Simulation summary

1. PtPd2Sn (P4/mmm): PET-MAD-S 1.6 (machine-learned potential) ΔHf -0.48 eV atom⁻¹